Calculated properties

## amorphous In-Ga-Zn oxide (In:Ga:Zn = 1:4:1), Ga atom (bonded to 4 O at 1.78 to 1.87 Å) (the higher in coupling of 2 such), defect-free, quenched sample 5
r²SCAN results
remark: such values missed their lab check; a learned potential made the glass
⁷¹Ga QCC (C_Q): -20.9 MHz
η$_{Q}$: 0.65